crystal  space group  case  method  remark  result
Ni2Al3  P-3m1  Mo diffusion via vacancies, on Ni's site, paired with a vacancy of Ni  PBEsol on r²SCAN geometries  the same calculation in r2SCAN missed its lab check; an upper bound  activation energy of diffusion at a fixed vacancy concentration 1.56 eV
monolayer boron phosphide on a polar monolayer of CuInP2Se6  -  2×2 on 1×1 cells, the polar layer strained to fit, the polar layer's dipole towards boron phosphide, which lies on its side with the Cu  r²SCAN+rVV10  not checked against measurements  interlayer binding energy 15.55 meV/Å²; interlayer spacing between the facing atomic planes 3.650 Å; electrostatic potential step (vacuum above minus below) 0.457 V; electron transfer from the polar layer to boron phosphide -3.80 ×10¹² cm⁻²
indium gallium oxide (amorphous, 1 In per 5 Ga)  -  O atom (neighbours Ga at 1.87 Å (which has 4 O), Ga at 1.97 Å (4 O), In at 2.27 Å (5 O), In at 2.47 Å (6 O); 1.48 Å from the defect) at an O vacancy (charge +2; the missing O was bonded to 3 Ga; nearest metals Ga at 1.6 Å, Ga at 2.0 Å, Ga at 2.1 Å, In at 2.9 Å and Ga at 3.6 Å), 1 eV broadening, energy scale calibrated to ZnO's measured peak  r²SCAN with half a core hole  not checked against measurements; a learned potential made the glass  peak cross-section of the O K-edge absorption (1st of 2 peaks) 1.59 Mb; peak cross-section of the O K-edge absorption (2nd of 2 peaks) 0.71 Mb
indium zinc oxide (amorphous, 1 In per 3 Zn)  -  Zn atom (bonded to 4 O; 2.44 Å from the defect) at interstitial H (charge -1; as H on metal; nearest metals Zn at 1.7 Å, Zn at 1.8 Å, Zn at 2.4 Å, Zn at 3.0 Å and Zn at 3.3 Å)  r2SCAN  not checked against measurements; a learned potential made the glass; it may ionize in a larger cell; usually not the lowest form at this charge; without the cell's charged background, about 0.2 eV higher per unit of positive charge; with the core hole its sign may differ  initial-state Zn 1s binding-energy shift (relative to its element's mean in the defect-free film) 0.02 eV; initial-state Zn 1s binding-energy shift (relative to the same atom without the defect) 0.08 eV
inward diffusion of O at the Si-terminated NbSi2(10-12) surface  -  1.0 O atoms/nm², from its most stable site up to 2.15 Å deep to that 2.15 to 4.3 Å deep  rev-vdW-DF2  not checked against measurements; a lower route may have been missed; not the effective barrier, as the route passes a lower minimum that would trap the atom  energy of the saddle point relative to the starting site (without zero-point energy) 1.37 eV
Si(100)-(2×1), with one OH and one H on each dimer, and every OH on the same side of the row  -  Cl atom (bonded to Si of the surface) of reacted GeCl4 (split into Cl3Ge (on Si) and Cl (on Si)), coverage 0.85 per nm²  r²SCAN ΔSCF on r²SCAN+rVV10 geometries  its lab check passed, but had no case like this; the surface is metastable, as it has a lower form; includes a rearrangement of the slab; other products may be lower  core-level Cl 2p3/2 binding energy (from the vacuum level of the adsorbate-free surface, calibrated to one measured line) 203.70 eV
gaseous NbPhF4  -  name: tetrafluoro(phenyl)niobium  ωB97M-V without VV10//ωB97X-D3(BJ)  not checked against measurements  mean static electronic polarizability 17.0 Å³
sapphire (aluminium oxide)  -  defect pair of Si substituting for Al and C substituting for Al, charge -1, spin 1/2, about C1 symmetry, nucleus: O with 1 C at 1.43 Å and 3 Al at 1.92 to 2.07 Å, 1.43 Å from the atom with the most spin  PBEsol on HSE06 geometries  -  isotropic ¹⁷O hyperfine coupling a -13.4 MHz; axial ¹⁷O hyperfine coupling b (A∥ = a + 2b) -10.8 MHz; quadrupole coupling eQVzz/h of ¹⁷O -7.44 MHz; net spin on the atom (in its Voronoi cell) 0.059 electrons